trigonal C4 Si3 Ta1 (No. 156)
functional: PBEsol
remark: doubtful: the average over energy may be far from the value at the Fermi level itself, and can even change the other way
density of states within about 0.4 eV of the Fermi energy: 0.283 states/eV per atom

monoclinic Te4 Tl4 Zr1 (No. 12), (110) slab, 8.1 Å film
functional: PBEsol
theoretical energy gap: 0.8 eV

monoclinic Cu2 Na2 S4 Zr1 (No. 12), (001) slab, 19.5 Å film
functional: vdW-DF-cx
VBM depth below vacuum: 2.8 eV

rhombohedral Mg2 Mo1 O6 W1 (No. 146)
functional: PBEsol+DMFT
largest long-lived d-shell local moment in the paramagnetic state: 2.286 Bohr magnetons
largest unscreened (instantaneous) d-shell local moment: 2.615 Bohr magnetons

tetragonal C5 Hf4 V1 (No. 139)
functional: vdW-DF3-opt2
theoretical energy gap: 0.0 eV

monoclinic zinc molybdate, Au-for-Mo substitution, 1 in 4
functional: rVV10
total magnetic moment per cell: 0.999 Bohr magnetons
largest local magnetic moment (spin contribution): 0.245 Bohr magnetons

cubic Ga1 Mn1 Rh2 (No. 225), (110) slab, 6.3 Å film
functional: PBEsol
electron work function: 4.6 eV

cubic Ir1 Rh1 Ta6 (No. 200)
functional: PBEsol+DMFT
largest long-lived d-shell local moment in the paramagnetic state: 0.050 Bohr magnetons
largest unscreened (instantaneous) d-shell local moment: 1.298 Bohr magnetons
quasiparticle mass enhancement: 1.015

rhombohedral Pt3 Ti2 Zn2 (No. 166), (101̄1) slab, 11.2 Å film
functional: HSE06
remark: doubtful: it includes the strain energy of another functional's geometry
surface energy per unit area: 1.9 J/m²

monoclinic Hf2 Se6 Sn1 (No. 12)
functional: r2SCAN+D3(BJ)
formation energy from the elements: -1.2 eV atom⁻¹

tetragonal Ag2 Be1 I4 (No. 121), (101) slab, 11.2 Å film
functional: HISS
remark: doubtful: it includes the strain energy of another functional's geometry
surface energy per unit area: 0.1 J/m²

triclinic Bi1 Se4 Te1 (No. 2)
functional: HSEsol
theoretical energy gap: 0.0 eV